Ti₄Ni₅Sb₅ (I4̄), (110) facet, NSP calculation | DFT-r2SCAN | γ_surf: 1.5 J/m^2
KTlIn₂Se₄ (P4/mcc), (110) facet | r2SCAN+rVV10 | γ_surf: 0.3 J/m^2
Ag₂GeTe₃ (Cc), (201̄) facet | r2SCAN+rVV10 (remark: may be polar) | γ_surf: 0.5 J/m^2
MnFe2Si3 (Cmmm), (131) surface | DFT-r2SCAN | γ_surf: 1.5 J/m^2
BaCO3 (R3m), (11-20) surface | r2SCAN+rVV10 | γ_surf: 0.6 J/m^2
ordered Mg₁.₅Cd₀.₅RhCuSb₂ (Pm), (100) facet | r2SCAN+rVV10 | γ_surf: 0.8 J/m^2
H2SiCO (I212121), (011) surface | r2SCAN+rVV10 (remark: may be polar) | γ_surf: 1.5 J/m^2
Cu₅InSi₂Se₈ (P1), (010) facet | DFT-r2SCAN | γ_surf: 0.4 J/m^2
Cu₃VSe₂S₂ (Cmm2), (201) facet | DFT-r2SCAN (remark: may be polar) | γ_surf: 0.7 J/m^2
Y₂Pd (I4/mcm), (332) facet | DFT-r2SCAN | γ_surf: 1.1 J/m^2
Zr₆CN₃ (R3), (101̄1) facet | DFT-r2SCAN | γ_surf: 2.2 J/m^2
BeGaB3O7 (C2/m), (13-1) surface | DFT-r2SCAN | γ_surf: 1.3 J/m^2
Zr₃TiO (Pm3̄m), (211) facet | DFT-r2SCAN | γ_surf: 1.9 J/m^2
SmRu₂Si₂ (I4/mmm), (001) facet, another cut of the same face | DFT (LDA) | γ_surf: 1.8 J/m^2
Ta₂Co₂AlGe (P4̄m2), (201) facet | DFT-r2SCAN | γ_surf: 2.4 J/m^2
HfNi₃Cu₂ (R3m), (011̄5) facet, NSP calculation | DFT-r2SCAN | γ_surf: 2.3 J/m^2
Mg₈TcCd₈Sn₁₅As₃₂ (P4̄), (101) facet | r2SCAN+rVV10 | γ_surf: 0.8 J/m^2
LaIr2Al9 (P6/mmm), (30-31) surface | DFT-r2SCAN | γ_surf: 1.3 J/m^2
Ga₁₆Al₁₅Si₂As₃₁ (R3m), (011̄2) facet | DFT-r2SCAN | γ_surf: 1.0 J/m^2
cubic SrTiO₃, (100) facet | r2SCAN+rVV10 | γ_surf: 1.6 J/m^2
Ni2IrGa3 (Cmmm), (021) surface, no spin | DFT-r2SCAN | γ_surf: 1.7 J/m^2
Li₃Hf₉N₁₁ (P3̄m1), (101̄1) facet | DFT-r2SCAN | γ_surf: 1.4 J/m^2
Mn₃FeCo₄Sb₂ (R3̄m), (112̄3) facet | DFT-r2SCAN | γ_surf: 1.8 J/m^2
Ni₃GaSb (P6̄m2), (112̄0) facet, NSP calculation | DFT-r2SCAN | γ_surf: 1.5 J/m^2